First-principles data

When Hf substituting for Ti (3-fold site) in Ti2WC2 [R3m] (1 in 14) is calculated with PBEsol, the density of states within about 0.4 eV of the Fermi level is 0.369 states/eV per atom.
We ran PBEsol on NbRu3Si2 [P4/mmm] (remark: doubtful) and found that its density of states within about 0.4 eV of the Fermi level is 0.536 states/eV per atom.
We ran HSE06 on the point defect Li$_{\mathrm{Pd}}$ (site 3 of 4) in Ti$_{2}$Pd$_{9}$Ge [P4/mmm, no. 123] (1 out of 36) and found that its density of states within about 0.4 eV of the Fermi level is 0.232 states/eV per atom.
When MnFe$_{2}$Ni$_{3}$ [P4/mmm, no. 123] is calculated with r2SCAN, the density of states within about 0.4 eV of the Fermi level is 0.537 states/eV per atom, the spin polarisation near the Fermi level is -46.90 % and the largest spin moment on one atom is 3.559 μB.